Simulation summary

At the r2SCAN level, melt-quenched amorphous In0.7Ga0.13Sn0.12W0.05Ox (remark: a learned potential made the glass) shows a static dielectric constant ε_0 of 16.0.
According to r2SCAN, melt-quenched amorphous Hf-Al-Y-Si-O-N (cation ratio Hf:Al:Y:Si = 40:29:17:14, N/(N+O) = 0.37) (remark: a learned potential made the glass) has a static dielectric constant ε_0 of 16.0.
At the r2SCAN level, melt-quenched amorphous Ge–Te–Se (22 at.% Ge, 59 at.% Te and 19 at.% Se) (remark: a learned potential made the glass) shows a static dielectric constant ε_0 of 20.1.
At the r2SCAN level, amorphous La55Ti19Mg17Y9 oxide (remark: a learned potential made the glass) shows a static dielectric constant ε_0 of 23.8.
At the r2SCAN level, amorphous Zr55Si26Nb19 oxide (remark: a learned potential made the glass) shows a static dielectric constant ε_0 of 17.2.
According to r2SCAN, melt-quenched amorphous ZrSrOx (Zr:Sr = 90:10) (remark: a learned potential made the glass) has a static dielectric constant ε_0 of 21.9.
According to r2SCAN, melt-quenched amorphous Si0.74Y0.26Ox (remark: a learned potential made the glass) has a static dielectric constant ε_0 of 6.62.
At the r2SCAN level, melt-quenched amorphous In–Ge–Se (12 at.% In, 16 at.% Ge and 72 at.% Se) (remark: a learned potential made the glass) shows a static dielectric constant ε_0 of 12.1.
At the r2SCAN level, melt-quenched amorphous Y-Zr-O-N (cation ratio Y:Zr = 66:34, N/(N+O) = 0.05) (remark: a learned potential made the glass) shows a static dielectric constant ε_0 of 21.6.
At the r2SCAN level, amorphous Al35Zn35In30 oxide (remark: a learned potential made the glass) shows a static dielectric constant ε_0 of 11.6.
At the r2SCAN level, melt-quenched amorphous hafnium titanium zirconium oxide (Ti/(Hf+Ti+Zr) = 0.35, Zr/(Hf+Ti+Zr) = 0.14) (remark: a learned potential made the glass) shows a static dielectric constant ε_0 of 24.3.
According to r2SCAN, melt-quenched amorphous B0.54Zr0.22K0.15Al0.09Ox (remark: a learned potential made the glass) has a static dielectric constant ε_0 of 7.39.
According to r2SCAN, melt-quenched amorphous In-Sn-Ga-O (cation ratio In:Sn:Ga = 77:17:6) (remark: a learned potential made the glass) has a static dielectric constant ε_0 of 17.2.
At the r2SCAN level, amorphous Hf92Ti8 oxide (remark: a learned potential made the glass) shows a static dielectric constant ε_0 of 19.7.
At the r2SCAN level, melt-quenched amorphous In0.71Sn0.15W0.14Ox (remark: a learned potential made the glass) shows a static dielectric constant ε_0 of 16.4.
According to r2SCAN, amorphous Ge59Zr34Ba7 oxide (remark: a learned potential made the glass) has a static dielectric constant ε_0 of 11.0.